When CsBa2Ir [Cmcm] is calculated with optB86b-vdW, the net spin moment is 0.00 μB/atom. When ZrTi6N7 [R-3] (spin-orbit: if heavy) is calculated with r2SCAN with the coupling to phonons, the Sommerfeld coefficient γ (r2SCAN, SOC-corrected where applicable) is 17.88 mJ/(mol K²). When Ge3Se2S [P21/m] is calculated with r2SCAN with spin-orbit coupling, the band gap calculated with r2SCAN including spin-orbit coupling is 0.00 eV. We ran GGA-PBEsol on Fe5AlS8 [F-43m] and found that its ρ is 4.68 g/cm^3, its decomposition energy ΔEd (compound minus competing phases) is 116 meV atom⁻¹ and its electronic DOS g(EF) is 0.53 per eV per atom. When monoclinic Cs2Cd3Te4 [No. 13] is calculated with r2SCAN+rVV10, the formation energy is -0.87 eV atom⁻¹. We ran r²SCAN on a (041)-oriented surface of orthorhombic ReMn2B [No. 63] and found that its E_vac − EF is 4.28 eV. We ran an optimally tuned hybrid (PBE-based, with a spin-orbit correction) on triclinic Hg3V2O6 [No. 2] and found that its calculated difference between the minimum direct gap and the fundamental gap with the optimally tuned hybrid functional is 0.50 eV. We ran HSE on orthorhombic Os2GeSi2 [No. 60] and found that its calculated band gap Eg is 1.64 eV.